A15 SbV3, Bi replacing Sb, 1/8 substitution / MS0 (remark: doubtful: it includes the strain energy of another functional's geometry) / substitutional energy: 1.44 eV
Sr3Nb4O12 (space group Im-3), W substituting for Nb, 1 in 8 / DFT-LDA (remark: doubtful: it includes the strain energy of another functional's geometry) / substitutional energy: 1.56 eV
Cu2ZnSiS4 (space group Pmn21), Ga substituting for Si, 1 in 4 / MACE-MPA-0 (machine-learned potential) / substitutional energy: 0.02 eV
Sn2GeSi (space group I212121), Bi substituting for Sn (next to 2 Ge and 2 Sn), 1 in 16 / PET-MAD-S 1.6+D3(BJ) (machine-learned potential) / substitutional energy: 0.60 eV
Hf3ZrC2N2 (space group P4mm), P substituting for C (next to 5 Hf and 1 Zr), 1 in 8 / r2SCAN+rVV10 (remark: doubtful: it includes the strain energy of another functional's geometry) / substitutional energy: 1.72 eV
CaCuO2 (space group No. 123), Pt replacing Ca, 1/8 substitution / OFR2 (remark: doubtful: it includes the strain energy of another functional's geometry) / substitutional energy: 7.33 eV
Fe13Ge3 (space group No. 221), Mn replacing Ge, 1/6 substitution / MS1 (remark: doubtful: it includes the strain energy of another functional's geometry) / substitutional energy: 0.67 eV
A15 IrMo3, Sc replacing Ir, 1/8 substitution / SevenNet-0 (machine-learned potential) / substitutional energy: 0.51 eV